At the DFT (PBE) level, an YInP2(11-20) slab [R-3m, No. 166] (6.0 Å thick film) shows a surface energy per unit area of 1.00 J m-2. According to PET-OMAD-S (machine-learned potential), an ordered TaAs0.5P0.5(010) slab [Imm2, No. 44] (3.4 Å thick film) has a surface energy per unit area of 2.08 J m-2. According to PET-MAD-S 1.6 (machine-learned potential), the (10-10) surface of IrPt [R-3m] (5.5 Å film) has a surface energy per unit area of 2.24 J m-2. According to DFT (PBE), a HfZrNi2Sn2(11-20) slab [R3m, No. 160] (4.2 Å thick film) (remark: doubtful: it includes the strain energy of another functional's geometry) has a surface energy per unit area of 1.84 J m-2. At the DFT (PBE) level, an In2AlP3(10-10) slab [P-3m1, No. 164] (13.2 Å thick film) shows a surface energy per unit area of 0.46 J m-2. According to DFT (PBE), the (010) surface of ottemannite Sn2S3 [Pnma] (5.7 Å film) (remark: doubtful: it includes the strain energy of another functional's geometry) has a surface energy per unit area of 0.49 J m-2. At the DFT (PBE) level, a Cd4HgSSe4(11-20) slab [R3m, No. 160] (4.3 Å thick film) (remark: doubtful: it includes the strain energy of another functional's geometry) shows a surface energy per unit area of 0.19 J m-2. At the WC level, an antifluorite Mg2Ge(111) slab [Fm-3m, No. 225] (11.0 Å thick film) (remark: doubtful: it includes the strain energy of another functional's geometry) shows a surface energy per unit area of 0.64 J m-2. According to DFT (PBE), an orthorhombic Ca2Sn(001) slab (9.6 Å thick film) has a surface energy per unit area of 0.92 J m-2. According to PET-MAD-S 1.6 (machine-learned potential), a B1 InN(001) slab (9.3 Å thick film) has a surface energy per unit area of 0.95 J m-2. At the DFT (PBE) level, the (010) surface of TiNbO4 [Cmmm] (13.7 Å film) shows a surface energy per unit area of 0.41 J m-2. At the DFT (PBEsol) level, a W(111) slab (22.8 Å thick film) shows a surface energy per unit area of 3.79 J m-2. Experimentally, W (Im-3m) has a mean surface energy of 2.9 J/m². According to RPBE, the (010) surface of Cu2SnS3 [Cc] (17.5 Å film) (remark: doubtful: it includes the strain energy of another functional's geometry) has a surface energy per unit area of 0.25 J m-2. At the DFT-LDA level, a corundum-type In2O3(0001) slab (9.7 Å thick film) shows a surface energy per unit area of 1.45 J m-2. At the DFT (PBEsol) level, a Cu(001) slab (8.9 Å thick film) shows a surface energy per unit area of 1.78 J m-2. As measured, Cu (Fm-3m) has a mean surface energy of 1.67 J/m² (solid-vapour, used for boundary data at 1065 C). At the MACE-MPA-0 (machine-learned potential) level, the (0001) surface of SnO2 [P3221] (8.3 Å film) shows a surface energy per unit area of 0.30 J m-2.